Calculations on a (100) slab of VNbB [I4/mmm, #139] (thickness t = 9.9 Å) with HSE06 yield an E_vac − E_F of 3.9 eV.